Computed values

At the GLLB-SC level, GeY2Sb2Te7 (P3m1) shows a harmonic average of the effective mass of holes over crystal directions of 0.305 m₀. According to GGA-PBE, cubic potassium tetrahydridoborate (F-43m) (under uniaxial strain of +1% in the [110] direction) has a harmonic average of the effective mass of holes over crystal directions of 1.658 m₀, a total energy per atom referenced to zero strain of 0.014 meV/atom and a tension-positive uniaxial stress of 0.199 GPa. At the GGA-PBEsol level, Mg6S3Se2Te (P3m1) shows a harmonic average of the effective mass of holes over crystal directions of 0.474 m₀. At the GGA-PBE level, GeSiO4 (C2) (remark: doubtful) shows a harmonic average of the effective mass of holes over crystal directions of 3.357 m₀. At the r²SCAN level, Sc4GaN5 (R-3m) (on the lattice of Sc4InN5) shows a harmonic average of the effective mass of holes over crystal directions of 0.668 m₀. At the r²SCAN level, a sheet of GeBi2Te4 shows a harmonic average of the effective mass of holes over crystal directions of 0.677 m₀ and a mean in-plane stiffness (2D Young's modulus) of 84.36 N/m. At the r²SCAN level, GaIn3P4 (Pmm2) (biaxially strained by +3% in the (001) plane, cell otherwise fixed) shows a harmonic average of the effective mass of holes over crystal directions of 0.158 m₀. According to GGA-PBE, Pb2ZrTiO6 (P4mm) (-0.75% uniaxial strain along [100]) (remark: doubtful) has a harmonic average of the effective mass of holes over crystal directions of 0.486 m₀. According to GGA-PBEsol, SnSiO4 (P2) has a harmonic average of the effective mass of holes over crystal directions of 5.413 m₀. At the r²SCAN level, tritin tetranitride (P31c) (remark: doubtful) shows a harmonic average of the effective mass of holes over crystal directions of 1.518 m₀. At the r2SCAN+rVV10 level, MoWO4 (P-6m2) shows a harmonic average of the effective mass of holes over crystal directions of 0.494 m₀. At the PBE+D3(BJ) level, In3GaSe4 (P3m1) (-2% biaxial strain in the (0001) plane) shows a harmonic average of the effective mass of holes over crystal directions of 0.202 m₀. At the r2SCAN+D3(BJ) level, WHfO5 (I4mm) (remark: doubtful) shows a harmonic average of the effective mass of holes over crystal directions of 1.615 m₀. According to AM05, HfTiO4 (P-421m) has a harmonic average of the effective mass of holes over crystal directions of 2.480 m₀. According to LDA+U, ZrSiN2O (P2_1) (remark: doubtful) has a harmonic average of the effective mass of holes over crystal directions of 2.390 m₀. At the GGA-PBE level, NbTaO5 (Pm) (biaxially strained by +2% in the (010) plane, cell otherwise fixed) (remark: doubtful) shows a harmonic average of the effective mass of holes over crystal directions of 2.248 m₀.